First-principles data

formula & symmetry & system & functional & remark & result & experiment \\
\hline
Ca2SiO4 & Cm & - & r2SCAN meta-GGA & - & net spin moment 0.0 μB per atom & - \\
Zr$_3$Ta$_2$Ga$_2$Si & Cmcm & - & r2SCAN meta-GGA & - & crystal density 9.04 g/cm^3; E$_{compound}$ − E$_{competing}$ phases 1 meV per atom; cohesive energy of the solid 6.07 eV/atom; total DOS at the Fermi energy 0.32 per eV per atom & - \\
Na$_4$CdOF$_4$ & I4/mmm & - & r2SCAN meta-GGA & - & crystal density 4.00 g/cm^3; E$_{compound}$ − E$_{competing}$ phases 11 meV per atom; cohesive energy of the solid 3.78 eV/atom & - \\
trigonal strontium digermanide & - & (02$\bar{2}$1) face & r2SCAN meta-GGA & - & workfunction 3.6 eV & - \\
BiPtO$_4$ & P2 & - & r2SCAN+rVV10 & - & average volume per atom 13 Å³ per atom & - \\
Zr$_3$TaOs$_3$Si$_2$ & P$\bar{6}$2m & (10$\bar{1}$0) face & r2SCAN meta-GGA & - & surface formation energy 2.7 J/m² & - \\
V$_4$MnCo$_3$ & Im$\bar{3}$m & (110) face & r2SCAN meta-GGA & - & surface formation energy 2.7 J/m² & - \\
SrTiO$_2$ & P4/nmm & - & r2SCAN+U & - & ΔE$_f$ -2.9 eV/atom & - \\
RaCdO$_2$ & I4/mcm & (001) face & r2SCAN meta-GGA & - & surface formation energy 0.6 J/m² & - \\
CrB-type niobium monoboride & - & - & PBEsol+DMFT at 600 K with a fixed double counting & - & DMFT magnetic-ion character of the band-edge states (lesser of the two edge values, 0 if there is no gap or a broad band defines it) 0.00 % & - \\
VCu & Cmme & - & r2SCAN meta-GGA & - & crystal density 7.71 g/cm^3; E$_{compound}$ − E$_{competing}$ phases 25 meV per atom; cohesive energy of the solid 4.26 eV/atom; total DOS at the Fermi energy 0.82 per eV per atom & - \\
Ni$_4$RuTa$_3$Te$_4$ & P2/m & (001) face, nonmagnetic calculation & r2SCAN+rVV10 & - & surface formation energy 0.2 J/m² & - \\
barium selenide (BaSe) & Cmcm & - & HSE06 hybrid DFT & - & theoretical smallest valence-to-conduction band separation at the same k-point 2.23 eV & BaSe (phase not stated): smallest direct gap 3.66 eV (2 K, at X) \\
Mn2Ni2SiAs & R3m & - & r2SCAN meta-GGA & - & G 54 GPa; modulus of elasticity 143 GPa & - \\
TiV2Si & P42/mmc & - & GGA-PBEsol & - & ΔE$_f$ -0.5 eV/atom & - \\
Nb$_4$BiSe & P4mm & - & r2SCAN meta-GGA & - & crystal density 8.64 g/cm^3; cohesive energy of the solid 5.41 eV/atom; total DOS at the Fermi energy 0.573 per eV per atom & - \\
LiSiBO$_4$ & Pc & - & r2SCAN, for one domain at 0 K & - & absolute value of the piezoelectric charge constant d$_{33}$ along the c axis 2.2 pC/N & - \\
CoAl$_3$O$_6$ & R32 & nonmagnetic calculation & r2SCAN meta-GGA & - & theoretical E$_{gap}$ 2.1 eV & - \\
Co$_2$TiIn & Fm$\bar{3}$m & - & GGA-PBEsol & - & G 76 GPa; modulus of elasticity 200 GPa & - \\
Hg$_2$ZnS$_3$ & Cmc2$_1$ & - & r2SCAN+rVV10 & - & theoretical smallest valence-to-conduction band separation at the same k-point 0.63 eV & - \\
CrPt$_5$Ge$_6$ & P2$_1$/m & - & r2SCAN meta-GGA & - & B$_0$ 144 GPa & - \\
Gd$_2$PdAuSe$_5$ & P$\bar{1}$ & - & r2SCAN+rVV10 & - & theoretical E$_{gap}$ 0.2 eV & - \\
La3Sn & Pm-3n & - & r2SCAN meta-GGA & the magnetic order is undecided & maximum on-site magnetic moment 0.21 μ_B; magnetic polarization J 0.10 T; magnitude of the spin polarization at the Fermi level 0.00 % & - \\
La$_6$Cr$_6$O$_{17}$ & C2 & (114) face & r2SCAN+U & may be polar & surface formation energy 1.4 J/m² & - \\
ThFe$_2$SnC & Cmcm & double counting: fixed, bands: pbesol, kelvin: 600 & PBEsol+DMFT at 600 K with a fixed double counting & - & DMFT magnetic-ion character of the band-edge states (lesser of the two edge values, 0 if there is no gap or a broad band defines it) 0.00 % & - \\
Ru2WO6 & Pbcn & - & r2SCAN meta-GGA & - & average volume per atom 10 Å³ per atom & - \\
LiScSn & F$\bar{4}$3m & - & r2SCAN meta-GGA & - & crystal density 4.52 g/cm^3; E$_{compound}$ − E$_{competing}$ phases 236 meV per atom; cohesive energy of the solid 3.36 eV/atom; total DOS at the Fermi energy 0.15 per eV per atom & - \\
Cu$_2$Ga$_5$O$_2$N & C2/m & - & r2SCAN meta-GGA & - & crystal density 6.87 g/cm^3; E$_{compound}$ − E$_{competing}$ phases 136 meV per atom; cohesive energy of the solid 3.99 eV/atom; total DOS at the Fermi energy 0.13 per eV per atom & - \\
CoCu$_2$GeAs$_3$ & C2/m & - & r2SCAN+rVV10 & - & average volume per atom 16 Å³ per atom & - \\
TiTaMn$_2$ & Fm$\bar{3}$m & - & GGA-PBEsol & - & G 96 GPa; modulus of elasticity 252 GPa & - \\
V2Mn3Ga & P-3m1 & double counting: fixed, bands: pbesol, kelvin: 600 & PBEsol+DMFT at 600 K with a fixed double counting & - & DMFT magnetic-ion character of the band-edge states (lesser of the two edge values, 0 if there is no gap or a broad band defines it) 0.00 % & - \\
RuSb$_2$O$_6$ & P4$_2$/mnm & - & r2SCAN meta-GGA & - & G 86 GPa; modulus of elasticity 225 GPa & - \\